DFT results

When tricarbonyl(trimethylenemethane)ruthenium adsorbed on a full inhibitor layer of 1,2,4-triazole (bound by triazole → C2H3N3*; 3.8 per nm²), less one molecule per cell, on clean Ru(0001) (surface cell area 1.57 nm²) is calculated with rev-vdW-DF2//r²SCAN+rVV10 (remark: not checked against measurements; it binds more strongly between the inhibitors), the adsorption energy for molecular (undissociated) adsorption, negative if favorable is -0.66 eV. We ran ωB97M-V//r²SCAN+rVV10 on (ethylcyclopentadienyl)(pyrrolyl)ruthenium adsorbed on a-TiO2 slab with 4.1 surface OH per nm² (surface cell area 1.46 nm²) (remark: not checked against measurements; one patch of a glass that a learned potential made) and found that its adsorption energy for molecular (undissociated) adsorption, negative if favorable is -1.83 eV. We ran rev-vdW-DF2//r²SCAN+rVV10 on MoCl5 adsorbed on a full inhibitor layer of CF3C2H4SH (bound by CF3C2H4SH + NH2* → C3H4SF3* + NH3; 3.4 per nm²), less one molecule per cell, on amorphous Si3N4 with 4.3×10¹⁴ cm⁻² NH2 and 4.3×10¹⁴ cm⁻² NH (surface cell area 1.16 nm²) (remark: not checked against measurements; one patch of a glass that a learned potential made; the reference layer relaxed to a lower form; the slab has a lower form) and found that its adsorption energy for molecular (undissociated) adsorption, negative if favorable is -0.94 eV. When Ge2H6 adsorbed on Si(100)-(2×1), with one H on each dimer atom (1.18 nm² cell) is calculated with HSE06-D3(BJ)//r²SCAN+rVV10 (remark: not checked against measurements), the adsorption energy for molecular (undissociated) adsorption, negative if favorable is -0.54 eV. When CF3COOH adsorbed on bare TiN(100) (1.16 nm² cell) is calculated with optB88-vdW//r²SCAN+rVV10 (remark: not checked against measurements), the adsorption energy for molecular (undissociated) adsorption, negative if favorable is -1.49 eV. When butanethiol adsorbed on hydroxylated (0001) surface of wurtzite ZnO with 5.6 bridging OH groups per nm² (surface cell area 1.08 nm²) is calculated with ωB97M-V//r²SCAN+rVV10 (remark: not checked against measurements; includes a rearrangement of the surface; the polar slab has an unscreened field), the adsorption energy for molecular (undissociated) adsorption, negative if favorable is -0.86 eV. When (tert-butylimido)tris(dimethylamido)tantalum adsorbed on a full inhibitor layer of (dimethylamino)trimethylsilane (bound by SiMe3(NMe2) → SiC5H14N* + ½ H2; 2.0 per nm²), less one molecule per cell, on clean W(110) (surface cell area 1.48 nm²) is calculated with rev-vdW-DF2//r²SCAN+rVV10 (remark: not checked against measurements), the adsorption energy for molecular (undissociated) adsorption, negative if favorable is -1.62 eV. When tricarbonyl(cycloheptatriene)molybdenum adsorbed on a full inhibitor layer of bis(dimethylamino)dimethylsilane (bound by SiMe2(NMe2)2 → SiC6H17N2* + ½ H2; 2.0 per nm²) on clean Mo(110) (surface cell area 1.54 nm²) is calculated with r²SCAN+rVV10 (remark: not checked against measurements; it binds more strongly between the inhibitors), the adsorption energy for molecular (undissociated) adsorption, negative if favorable is -0.72 eV.